DFT results

We ran r²SCAN+rVV10 on Y6SbAs3Se2 (C2/m) and found that its states at the Fermi level is 0.29 per eV per atom.

When LiGdW<sub>2</sub>O<sub>8</sub> (#2) is calculated with r²SCAN, the sizes of spin moments (with spin-orbit coupling, Gd) is 6.86 μB and the net spin moment (with spin-orbit coupling) is 6.97 μB per formula unit.

We ran r²SCAN on WNi<sub>8</sub> (#139) and found that its bulk modulus is 241 GPa.

We ran r²SCAN on CaPt<sub>7</sub>Bi<sub>2</sub>P<sub>2</sub> (#139) and found that its unscreened plasma energy of free electrons is 4.24 eV, its least unscreened plasma energy over polarisations is 3.37 eV, its lowest plasmon is 15.35 eV, its plasmonic quality −ε1/ε2 at 633 nm is 0.04, its sunlight absorbed by an opaque piece is 37 % and its daylight through a 10 nm film is 17 %.